First-principles data

VMoSn$_3$Te$_{10}$ (space group Cm); hybrid DFT (HSE06) (remark: doubtful: it includes the strain energy of another functional's geometry); ΔH$_{mix}$ relative to V$_2$Sn$_3$Te$_{10}$ (C2/m) and Mo$_2$Sn$_3$Te$_{10}$ (C2/m): -7.646 meV per atom